| compound | symmetry | theory | result |
|---|---|---|---|
| tetragonal barium palladium arsenide (BaPd<sub>2</sub>As) | I4<sub>1</sub>/amd | r2SCAN+rVV10 | ε<sub>2</sub> at 0.5 eV excluding the intraband (Drude) term 24; ε<sub>2</sub> at 0.75 eV excluding the intraband (Drude) term 13; ε<sub>2</sub> at 1 eV excluding the intraband (Drude) term 8.3; ε<sub>2</sub> at 1.25 eV excluding the intraband (Drude) term 9.3; ε<sub>2</sub> at 1.5 eV excluding the intraband (Drude) term 17; ε<sub>2</sub> at 2 eV excluding the intraband (Drude) term 11 |
| tetragonal Ti-Nb-Bi compound Ti<sub>2</sub>NbBi | P4/mmm | r²SCAN | ε<sub>2</sub> at 0.5 eV excluding the intraband (Drude) term 20; ε<sub>2</sub> at 0.75 eV excluding the intraband (Drude) term 36; ε<sub>2</sub> at 1 eV excluding the intraband (Drude) term 42; ε<sub>2</sub> at 1.25 eV excluding the intraband (Drude) term 38; ε<sub>2</sub> at 1.5 eV excluding the intraband (Drude) term 28; ε<sub>2</sub> at 2 eV excluding the intraband (Drude) term 25 |
| TaRhP | P-62m | r²SCAN | ε<sub>2</sub> at 3 eV excluding the intraband (Drude) term 15; ε<sub>2</sub> at 5 eV excluding the intraband (Drude) term 12 |
| orthorhombic yttrium scandium silicide (YScSi<sub>2</sub>) | Amm2 | r²SCAN | ε<sub>2</sub> at 3 eV excluding the intraband (Drude) term 16; ε<sub>2</sub> at 5 eV excluding the intraband (Drude) term 10 |
| tetragonal Zr-Rh-Zn-Sn compound ZrRh<sub>4</sub>Zn<sub>2</sub>Sn | P4/mmm | r²SCAN | ε<sub>2</sub> at 3 eV excluding the intraband (Drude) term 16; ε<sub>2</sub> at 5 eV excluding the intraband (Drude) term 9.9 |
| tetragonal Nb<sub>2</sub>GeSiSb<sub>2</sub> | P-4m2 | r²SCAN | ε<sub>2</sub> at 0.5 eV excluding the intraband (Drude) term 11; ε<sub>2</sub> at 0.75 eV excluding the intraband (Drude) term 14; ε<sub>2</sub> at 1 eV excluding the intraband (Drude) term 17; ε<sub>2</sub> at 1.25 eV excluding the intraband (Drude) term 12; ε<sub>2</sub> at 1.5 eV excluding the intraband (Drude) term 12; ε<sub>2</sub> at 2 eV excluding the intraband (Drude) term 16 |
| orthorhombic Ag-Zn-Al compound Ag<sub>2</sub>Zn<sub>5</sub>Al | Pbam | r²SCAN | ε<sub>2</sub> at 0.5 eV excluding the intraband (Drude) term 113; ε<sub>2</sub> at 0.75 eV excluding the intraband (Drude) term 57; ε<sub>2</sub> at 1 eV excluding the intraband (Drude) term 46; ε<sub>2</sub> at 1.25 eV excluding the intraband (Drude) term 32; ε<sub>2</sub> at 1.5 eV excluding the intraband (Drude) term 23; ε<sub>2</sub> at 2 eV excluding the intraband (Drude) term 13 |
| La2Rh4P3 | I-4m2 | r²SCAN | ε<sub>2</sub> at 0.5 eV excluding the intraband (Drude) term 28; ε<sub>2</sub> at 0.75 eV excluding the intraband (Drude) term 41; ε<sub>2</sub> at 1 eV excluding the intraband (Drude) term 39; ε<sub>2</sub> at 1.25 eV excluding the intraband (Drude) term 30; ε<sub>2</sub> at 1.5 eV excluding the intraband (Drude) term 19; ε<sub>2</sub> at 2 eV excluding the intraband (Drude) term 16 |
| tetragonal Ti-Pt-Zn compound TiPt<sub>12</sub>Zn<sub>3</sub> | P4/mmm | r²SCAN | ε<sub>2</sub> at 3 eV excluding the intraband (Drude) term 17; ε<sub>2</sub> at 5 eV excluding the intraband (Drude) term 5.1 |
| tetragonal SbAs<sub>2</sub>P | P4mm | r²SCAN | ε<sub>2</sub> at 3 eV excluding the intraband (Drude) term 13; ε<sub>2</sub> at 5 eV excluding the intraband (Drude) term 5.0 |
| hexagonal Y<sub>3</sub>Mg<sub>3</sub>CuAgAu | P-6 | r²SCAN | ε<sub>2</sub> at 3 eV excluding the intraband (Drude) term 7.2; ε<sub>2</sub> at 5 eV excluding the intraband (Drude) term 5.5 |
| tetragonal La-Cu-In-Ga compound La<sub>2</sub>Cu<sub>4</sub>InGa<sub>3</sub> | P-4m2 | r²SCAN | ε<sub>2</sub> at 3 eV excluding the intraband (Drude) term 8.1; ε<sub>2</sub> at 5 eV excluding the intraband (Drude) term 8.0 |
| orthorhombic Zr-Sn compound ZrSn<sub>2</sub> | Fddd | r²SCAN | ε<sub>2</sub> at 3 eV excluding the intraband (Drude) term 20; ε<sub>2</sub> at 5 eV excluding the intraband (Drude) term 14 |
| hexagonal Nb-Ga compound Nb<sub>5</sub>Ga<sub>4</sub> | P6<sub>3</sub>/mcm | r²SCAN | ε<sub>2</sub> at 3 eV excluding the intraband (Drude) term 17; ε<sub>2</sub> at 5 eV excluding the intraband (Drude) term 11 |
| trigonal Mg-Pd-Ag compound Mg<sub>6</sub>Pd<sub>2</sub>Ag | P-3m1 | r²SCAN | ε<sub>2</sub> at 3 eV excluding the intraband (Drude) term 6.8; ε<sub>2</sub> at 5 eV excluding the intraband (Drude) term 2.8 |
| tetragonal Hf-Ag-In compound Hf<sub>2</sub>AgIn | P4/mmm | r²SCAN | ε<sub>2</sub> at 3 eV excluding the intraband (Drude) term 13; ε<sub>2</sub> at 5 eV excluding the intraband (Drude) term 8.1 |
| CeZn2Ga2 | I4/mmm | r²SCAN | ε<sub>2</sub> at 3 eV excluding the intraband (Drude) term 18; ε<sub>2</sub> at 5 eV excluding the intraband (Drude) term 8.0 |
| monoclinic barium magnesium silicide (BaMg<sub>2</sub>Si<sub>2</sub>) | P2<sub>1</sub>/m | r²SCAN | ε<sub>2</sub> at 3 eV excluding the intraband (Drude) term 21; ε<sub>2</sub> at 5 eV excluding the intraband (Drude) term 5.8 |
| tetragonal Mn-Cu-Au compound MnCuAu<sub>2</sub> | P4/mmm | r²SCAN | ε<sub>2</sub> at 0.5 eV excluding the intraband (Drude) term 37; ε<sub>2</sub> at 0.75 eV excluding the intraband (Drude) term 28; ε<sub>2</sub> at 1 eV excluding the intraband (Drude) term 18; ε<sub>2</sub> at 1.25 eV excluding the intraband (Drude) term 10; ε<sub>2</sub> at 1.5 eV excluding the intraband (Drude) term 6.5; ε<sub>2</sub> at 2 eV excluding the intraband (Drude) term 7.5 |
| TaNiRhPt | I-4m2 | r²SCAN | ε<sub>2</sub> at 0.5 eV excluding the intraband (Drude) term 57; ε<sub>2</sub> at 0.75 eV excluding the intraband (Drude) term 34; ε<sub>2</sub> at 1 eV excluding the intraband (Drude) term 29; ε<sub>2</sub> at 1.25 eV excluding the intraband (Drude) term 28; ε<sub>2</sub> at 1.5 eV excluding the intraband (Drude) term 23; ε<sub>2</sub> at 2 eV excluding the intraband (Drude) term 21 |
| YAg3Zn | P21/m | r²SCAN | ε<sub>2</sub> at 3 eV excluding the intraband (Drude) term 5.5; ε<sub>2</sub> at 5 eV excluding the intraband (Drude) term 6.5 |
| Ti4PdCu | P4/mmm | r²SCAN | ε<sub>2</sub> at 0.5 eV excluding the intraband (Drude) term 75; ε<sub>2</sub> at 0.75 eV excluding the intraband (Drude) term 55; ε<sub>2</sub> at 1 eV excluding the intraband (Drude) term 32; ε<sub>2</sub> at 1.25 eV excluding the intraband (Drude) term 29; ε<sub>2</sub> at 1.5 eV excluding the intraband (Drude) term 33; ε<sub>2</sub> at 2 eV excluding the intraband (Drude) term 31 |
| tetragonal scandium nickel arsenide (ScNiAs<sub>2</sub>) | P4/nmm | r²SCAN | ε<sub>2</sub> at 3 eV excluding the intraband (Drude) term 13; ε<sub>2</sub> at 5 eV excluding the intraband (Drude) term 7.2 |
| orthorhombic SnBiAsS | Pmm2 | r2SCAN+rVV10 | ε<sub>2</sub> at 0.5 eV excluding the intraband (Drude) term 30; ε<sub>2</sub> at 0.75 eV excluding the intraband (Drude) term 32; ε<sub>2</sub> at 1 eV excluding the intraband (Drude) term 51; ε<sub>2</sub> at 1.25 eV excluding the intraband (Drude) term 44; ε<sub>2</sub> at 1.5 eV excluding the intraband (Drude) term 32; ε<sub>2</sub> at 2 eV excluding the intraband (Drude) term 37 |